First-principles data

At the PBEsol level, Zn2PN3 in Cmc21 shows a formation energy of -0.49 eV/atom.

According to LDA, monoclinic S<sub>2</sub>SeTeZn<sub>4</sub> in Pm (-1.6% uniaxial deformation along [100]) has a computed smallest direct gap of 0.939 eV.

At the PBEsol+DMFT level, cubic F<sub>6</sub>MnZr shows a largest lasting moment of a d shell in the paramagnet of 4.916 μB and a largest instantaneous moment of a d shell of 4.924 μB.

According to HSE06, cubic NbO<sub>12</sub>Rb<sub>4</sub>Ta<sub>3</sub> in Im-3m has a computed band gap of 3.22 eV.

According to SOGGA, La2Au in P-3m1 has a density of states within about 0.2 eV of the Fermi level of 1.143 states/eV per atom, a Drude plasma energy (mean over directions) of 3.383 eV, a Drude plasma energy (in the basal plane) of 3.251 eV, a Drude plasma energy (along c) of 3.632 eV, a resistivity times mean free path, ρλ (mean over directions) of 17.27 10⁻¹⁶ Ω m² and a resistivity times mean free path, ρλ (in the basal plane) of 18.63 10⁻¹⁶ Ω m².

At the SevenNet-0 (machine-learned potential) level, tetragonal PdTa in P4/nmm (-0.8% uniaxial deformation along [100]) (remark: without LO-TO splitting) shows a highest zone-center phonon of 188 cm-1.

At the PBEsol+SOC level, tetragonal CCo<sub>2</sub>RuSc in P4/mmm (under biaxial strain of +2% in the (001) plane, other dimensions fixed) shows a magnetic moment of 0.20 μB/atom.

At the MACE-MPA-0 (machine-learned potential) level, trigonal Br<sub>6</sub>CdCsLu in P312 shows a shear modulus (Hill average) of 5.17 GPa, a Young's modulus (Hill average) of 13.47 GPa, an elastic constant C11 of 22.39 GPa, an elastic constant C12 of 9.28 GPa, an elastic constant C13 of 7.42 GPa and an elastic constant C33 of 13.22 GPa.

At the PET-MAD-S 1.6 (machine-learned potential) level, W2CuGa in Pmmm shows a lowest optical phonon at the zone centre (negative if imaginary) of -78.27 cm⁻¹.

At the HSE06+BSE level, ZnMoO4 in C2/c shows a binding energy of the lowest direct exciton of 0.836 eV, an energy of the lowest bright exciton of 3.690 eV and a refractive index at 589 nm with excitons of 2.280.

According to r²SCAN, monoclinic Ca<sub>2</sub>Cl<sub>3</sub>N<sub>3</sub>Sr<sub>3</sub>Zn in Cm has a shear modulus (Hill average) of 34.06 GPa, a Young's modulus (Hill average) of 85.28 GPa, a highest zone-centre vibration of the computed cell of 444.8 cm⁻¹, a Poisson's ratio (Hill average) of 0.252, a longitudinal speed of sound in a polycrystal of 5.194 km/s and a transverse speed of sound in a polycrystal of 2.990 km/s.

According to HSE06, tetragonal Cu<sub>2</sub>MoRh in P4/mmm (remark: doubtful: it relaxed to a cell whose proportions differ from the given one's by over 8%) has a formation energy of 0.31 eV/atom.